Computed values

compound & symmetry & theory & result \\
\hline
Cu$_{2}$FeSbO$_{6}$ & P1, triclinic & r2SCAN+U & nearest neighbours (Cu–O) 1.93 Å; nearest neighbours (Fe–O) 1.95 Å; nearest neighbours (Sb–O) 1.95 Å \\
BaLa$_{2}$F$_{8}$ & C2/m, monoclinic & r²SCAN & mean Bader basin volume (Ba) 22.6 Å³; mean Bader basin volume (La) 17.3 Å³; mean Bader basin volume (F) 13.4 Å³ \\
ScCuAgZn & F-43m, cubic & r²SCAN & shear modulus 22.9 GPa; Young's modulus 64.0 GPa; Poisson ratio 0.40; density 7.32 g/cm³; hydrostatic bulk modulus 104 GPa; universal anisotropy index 1.3 \\
MgZr4Zn & P4/mmm & r²SCAN & mean Bader basin volume (Mg) 12.1 Å³; mean Bader basin volume (Zr) 24.2 Å³; mean Bader basin volume (Zn) 20.9 Å³ \\
La$_{2}$Rh$_{2}$Sb & P4/mbm, tetragonal & r²SCAN & field gradient Vzz (Sb) -15.6 ×10²¹ V/m²; field gradient's asymmetry (Sb) 0.00; quadrupole coupling size (Sb) 205 MHz; highest NQR line (Sb) 61.5 MHz \\
K$_{2}$Li$_{2}$ZrO$_{4}$ & C2/m, monoclinic & r²SCAN & energy above hull 1 meV/atom; cohesive energy 4.89 eV/atom; density 3.53 g/cm³ \\
Pa2Ir6B & Fm-3m & r²SCAN & reflectance (450 nm) 49 %; reflectance (550 nm) 51 %; reflectance (633 nm) 52 %; reflectance (650 nm) 51 % \\
Cu$_{3}$AmS$_{3}$ & P-31m, trigonal & r²SCAN & magnetisation 0.55 T; spin polarisation at Fermi level 100 % \\
La$_{6}$Zn$_{5}$Sb & Cmmm, orthorhombic & r²SCAN & field gradient Vzz (Sb) -5.39 ×10²¹ V/m²; field gradient's asymmetry (Sb) 0.49; quadrupole coupling size (Sb) 70.7 MHz; highest NQR line (Sb) 20.3 MHz \\
Sr$_{5}$Sb$_{2}$OS & P4/mmm, tetragonal & r2SCAN+rVV10 & mean Bader basin volume (Sr) 20.3 Å³; mean Bader basin volume (Sb) 54.7 Å³; mean Bader basin volume (O) 16.5 Å³; mean Bader basin volume (S) 45.5 Å³ \\
Sc$_{5}$Cu$_{2}$ & C2/c, monoclinic & r²SCAN & reflectance (450 nm) 46 %; reflectance (550 nm) 54 %; reflectance (633 nm) 55 %; reflectance (650 nm) 56 % \\
Ba$_{2}$Cu$_{2}$IrO$_{6}$ & C2/m, monoclinic & r2SCAN+U & largest spin moment within a sphere 0.94 μB \\
Pb$_{5}$Zr$_{3}$Ti$_{2}$O$_{15}$ & R3m, rhombohedral & r²SCAN & density 7.91 g/cm³ \\
ordered Ge$_{0.4375}$Si$_{0.5625}$ & P1, triclinic & r2SCAN shifted to the HSE06 gap & refractive index at 589 nm (at 39° from b) 4.10; refractive index at 589 nm (at 26° from c) 4.11; refractive index at 589 nm (at 17° from a) 4.11 \\
BaHgGa2Cl8 & R-3 & r2SCAN+rVV10 & electrons per atom (filled shells, Ba 5p) 6.0; band centre from the valence band top (filled shells, Ba 5p) -13.15 eV; electrons per atom (filled shells, Hg 5d) 10; band centre from the valence band top (filled shells, Hg 5d) -3.85 eV; electrons per atom (filled shells, Ga 4s) 0.8; band centre from the valence band top (filled shells, Ga 4s) -9.74 eV \\
KTlCl$_{4}$ & I4$_{1}$/a, tetragonal & r2SCAN+rVV10 & electron mass (in the ab plane) 0.67 m_e; electron mass (along c) 0.91 m_e \\
KMn$_{2}$Cl$_{6}$ & C2/m, monoclinic & r2SCAN+U+rVV10 & energy above hull 32 meV/atom; density 2.52 g/cm³ \\
Sr$_{2}$InRhO$_{6}$ & P2$_{1}$/c, monoclinic & r²SCAN & hole mass (at 22° from [101]) 6.7 m_e; hole mass (along b) 7.9 m_e; hole mass (at 13° from [10−1]) 13 m_e \\
Ba$_{2}$Pd$_{6}$GaSb & R-3m, rhombohedral & r²SCAN & resistivity times mean free path along worst axis 195 ×10⁻¹⁶ Ω m² \\
LaMnN$_{2}$ & Pmmn, orthorhombic & r²SCAN & mean spins with what they induce (Mn) 3.61 μB \\
K$_{3}$Tl$_{2}$O$_{4}$ & C2/c, monoclinic & r²SCAN & interband ε2 (3 eV) 1.8; interband ε2 (5 eV) 2.0 \\
K$_{2}$W$_{3}$O$_{9}$(TeO$_{3}$) & P2$_{1}$/c, monoclinic & r2SCAN shifted to the HSE06 gap & refractive index at 589 nm (at 49° from c) 2.11; refractive index at 589 nm (at 19° from a) 2.13; refractive index at 589 nm (along b) 2.14 \\
HfSnO4 & I-4m2 & r²SCAN & hole mass (in the ab plane) 3.5 m_e; hole mass (along c) 4.1 m_e \\
Ta2NbRu & P4/mmm & r²SCAN & elastic constant (C11) 361 GPa; elastic constant (C12) 192 GPa; elastic constant (C13) 156 GPa; elastic constant (C33) 354 GPa; elastic constant (C44) 101 GPa; elastic constant (C66) 91.3 GPa \\
CaInTaO$_{5}$ & C2/c, monoclinic & r2SCAN shifted to the HSE06 gap & refractive index at long wavelengths 1.90; electronic permittivity 3.61; refractive index at 589 nm 1.94; birefringence at long wavelengths 0.029; birefringence at 589 nm 0.032; Abbe number 31 \\
Sc$_{4}$Ga$_{3}$Sn & Pmm2, orthorhombic & r²SCAN & states at Fermi level with spin-orbit coupling 0.79 per eV per atom \\
LiOsO$_{3}$ & R-3c, rhombohedral & r²SCAN & mean electron mass 0.56 electron masses \\
K$_{5}$SbO$_{4}$F$_{2}$ & Amm2, orthorhombic & r²SCAN & distance to the next valence band 0.00 eV \\
C$_{16}$H$_{13}$ClN$_{2}$S & P-1, triclinic & HSE06 & theoretical least direct gap 2.45 eV; theoretical band gap with spin-orbit coupling 2.42 eV \\
Cs5AmO6 & C2/m & r²SCAN & theoretical band gap 0.50 eV \\
SrFeRhO$_{6}$ & P312, trigonal & r2SCAN+U & field gradient Vzz (Rh) -15.3 ×10²¹ V/m²; field gradient's asymmetry (Rh) 0.00; field gradient Vzz (O) -7.42 ×10²¹ V/m²; field gradient's asymmetry (O) 0.51; quadrupole coupling size (O) 4.59 MHz; highest NQR line (O) 1.32 MHz \\
Ca$_{4}$CuIn$_{3}$ & P4/mmm, tetragonal & r²SCAN & unscreened plasma energy of free electrons 5.65 eV; least unscreened plasma energy over polarisations 5.02 eV; lowest plasmon 10.73 eV; plasmonic quality −ε1/ε2 at 633 nm 0.88; sunlight absorbed by an opaque piece 32 %; daylight through a 10 nm film 42 % \\